DFT results

With r²SCAN+D3(BJ)-ATM, we obtain for tetragonal Cs2SeF2Cl4 (I4/mmm, tetragonal) a mean electronic relative permittivity of 2.960, a long-wavelength refractive index (mean over directions) of 1.720 and a birefringence (extraordinary less ordinary index) of -0.211. Calculations on TlIn2H3F6 (C2/m) with r2SCAN yield a highest zone-centre vibration of the computed cell of 1231 cm⁻¹. Calculations on tetragonal La6Zn4AlSi (I4/mmm, tetragonal) with SevenNet-l3i5 (machine-learned potential) yield a lowest optical phonon at the zone centre (negative if imaginary) of 50.00 cm⁻¹. With HSE06, we obtain for trigonal ordered GaP0.75As0.25 (P3m1, trigonal) a lowest optical phonon at the zone centre (negative if imaginary) of 59.39 cm⁻¹. Calculations on rhombohedral KAg2YCl6 (R-3, rhombohedral) with LDA (VWN) yield a theoretical smallest direct gap of 2.946 eV. With vdW-DF2, we obtain for orthorhombic La2WN4 (Fddd, orthorhombic) an energy of formation of -1.60 eV/atom. With MS0, we obtain for cubic Rb2KIrO6 (Fm-3m, cubic) an energy of formation of -1.09 eV/atom. Calculations on rhombohedral Sr2CuO2I (R-3m, rhombohedral) with LDA yield an elastic constant C33 of 90.47 GPa, an elastic constant C44 of 17.60 GPa, a Poisson's ratio (Hill average) of 0.338, a longitudinal speed of sound in a polycrystal of 4.135 km/s, a transverse speed of sound in a polycrystal of 2.044 km/s and an elastic Debye temperature of 242.6 K. With PBEsol, we obtain for monoclinic Al2S3 (Cc, monoclinic) a highest zone-centre vibration of the computed cell of 496.2 cm⁻¹. With r²SCAN+SOC, we obtain for tetragonal BaCu2InSn (I-4m2, tetragonal) an energy of formation of -0.25 eV/atom. With HSE06, we obtain for tetragonal MgNiP (P4/nmm, tetragonal) a lowest optical phonon at the zone centre (negative if imaginary) of 123.8 cm⁻¹. Calculations on rhombohedral ordered PbSe0.8Te0.2 (R-3m, rhombohedral) with r²SCAN+rVV10 yield a theoretical smallest direct gap of 0.659 eV.